Computed values

With SevenNet-0 (machine-learned potential), we obtain for Mg2Zn3S4Se (space group R3m) a formation enthalpy of -1.0 eV atom⁻¹.

Calculations on MoSeTe (space group P3m1, No. 156) (+4.5% shear deformation between [11-20] and [0001]) with HSE06@PBE yield a calculated energy gap of 0.6 eV.

Calculations on CdZnSn2O6 (space group R3) (on the lattice of CdZnGe2O6) with HSE06@PBE yield a calculated energy gap of 3.8 eV.

Calculations on CdCo3O4 (space group P3m1, No. 156) with DFT (PBE) (remark: doubtful) yield a D(E) averaged from about 0.2 eV below to about 0.2 eV above EF of 0.504 states/eV per atom and a spin polarization ratio near the Fermi energy of -84.53 %.

With DFT (PBE), we obtain for K2TaVS6 (space group P4/mmm, No. 123) (remark: doubtful) a D(E) averaged from about 0.2 eV below to about 0.2 eV above EF of 0.549 states/eV per atom.

Calculations on TaNbC (space group P-3m1, No. 164) with SCAN yield a V/N of 14 Å^3/atom.

With PBE+U, we obtain for Ag2PdCoF7 (space group Imma, No. 74) a highest spin magnetic moment among all atomic sites of 2.770 Bohr magnetons.

Calculations on LaScSb2O6 (space group R3m, No. 160) with GW (G0W0@PBE) yield a calculated energy gap of 4.7 eV.

Calculations on tetragonal NaAlH4 (-3% equibiaxial strain in (001)) with PET-OMAD-S (machine-learned potential) yield a strain energy per atom of 3.367 meV atom⁻¹ and an avg. in-plane stress (+ = tension) of -1.714 GPa.

Calculations on TiAg (space group Pm-3m, No. 221) (cell parameters taken from LuAg) with MACE-MPA-0 (machine-learned potential) (remark: without LO-TO splitting) yield a top zone-centre optical mode of 95 1/cm.

With DFT (PBEsol), we obtain for ordered Mg0.25Cd0.5Zn0.25S (space group P3m1, No. 156) (+0.5% equibiaxial strain in (0001)) an out-of-plane strain normal to (0001) of -0.402 %.

With r²SCAN+SOC, we obtain for Ag3VO4 (space group I-42m, No. 121) an electron band mass of 0.67 m_0.